Simulation summary

Within RPBE//r²SCAN+rVV10, the reaction 2 SiC4H11O3* → SiC4H12O3* + C4H9 + SiHO3* at a full inhibitor layer of butyltrihydroxysilane (bound by Si(nBu)(OH)3 → SiC4H11O3* + ½ H2; 5.1 per nm²) on bare Ru(0001) surface (1.57 nm² periodic slab model) (remark: r2SCAN+rVV10 missed its lab check on layers' densities and losses) is found to have an activation barrier of 2.45 eV.
Bis(ethylcyclopentadienyl)ruthenium adsorbed on a full inhibitor layer of phenylphosphonic acid (bound by PhPO3H2 + OH* → PC6H6O3* + H2O; 3.4 per nm²), less one molecule per cell, on amorphous SiO2 with 4.1 OH per nm² (1.45 nm² cell, gas at 10 Pa) was studied in transition-state theory on r²SCAN+rVV10 (remark: not checked against measurements; one patch of a glass that a learned potential made; the slab has a lower form; with estimated vibrations), where its log10 of the equilibrium fractional coverage by the intact molecule, ignoring reactions (250 °C) equals -8.2.